1. Ba1 Mg1 Sr2 Te4 (Cmmm, no. 65), P2/m chemical order, 62% hetero-pairs: DFT-r2SCAN energy per atom referenced to the P2/m-ordered phase with 46% unlike pairs -40.23 meV/atom